| Formula | Space group | Case | Method | Remark | Result |
|---|---|---|---|---|---|
| OsSiTe (11-1) | P21/c | - | r2SCAN+rVV10 | - | surface formation energy 1.51 J/m^2 |
| stannite Cu2CdSiTe4 | I-42m | - | phonons at Γ and the response to a field (r2SCAN+rVV10) | - | zero-frequency dielectric constant ε(0) given to AMSET 12.5; effective polar-mode energy Epo 19 meV |
| Y2Si7O2 | R-3m | - | r2SCAN | - | bulk modulus 101 GPa |
| fergusonite lutetium niobate | C2/c | - | r2SCAN | - | E_form -3.43 eV per atom |
| TlBaTiTaO6 | R3m | - | r2SCANh | - | magnetization M 0.00 μB per atom |
| Mn3Fe | Pmmm | - | r2SCAN | - | largest local moment 3.63 Bohr magnetons; magnetisation μ0M 1.22 T; magnitude of the spin polarization at the Fermi level 34 % |
| SrCu2SiTe4 | I-42m | temperature: 600, bands: hse06, carriers: electrons, doping: 19 | r2SCAN's bands fitted to HSE06's (with spin-orbit coupling) | - | HSE06+SOC band gap of the bands used 1.14 eV |
| Nd14Bi6O15 | Amm2 | - | r2SCAN+rVV10 | - | density 7.63 g/cm³; decomposition energy ΔEd (compound minus competing phases) 34 meV atom⁻¹; electronic density of states at the Fermi level N(EF) 0.12 per eV per atom |
| Hf3TaPbBi3 | R3 | - | r2SCAN | - | E_form -0.03 eV per atom |
| TlInS2-III | P63/mmc | temperature: 600, bands: hse06, carriers: electrons, doping: 19 | AMSET without the carriers' screening of phonons (r2SCAN's bands fitted to HSE06's, with spin-orbit coupling) | - | thermoelectric power from AMSET for 10¹⁹ electrons/cm³ at 600 K -300 μV K⁻¹; peak n-type thermoelectric power factor S²σ at 600 K from AMSET 6.0 μW/(cm K²); (S²σ)_max along the best-performing axis (n-type, T = 600 K, AMSET) 7.7 μW/(cm K²); AMSET peak σS² along the most favourable axis divided by σS² along the least favourable axis at equal n-type doping and 600 K 3.2; peak dimensionless figure of merit for electron carriers at 600 K with an assumed phonon thermal conductivity κph 0.29 |
| LiTiO2 | I41/amd | - | r2SCAN, for the best-conducting or the mean polarisation | above a zero of ε1 at 0.37 eV that is too damped to count | lowest plasmon energy (best-conducting or mean polarization) 2.42 eV |
| niobium iron antimonide half-Heusler | - | - | perturbation theory (r2SCAN) | - | electronic contribution to the dielectric constant as entered in AMSET 22.0 |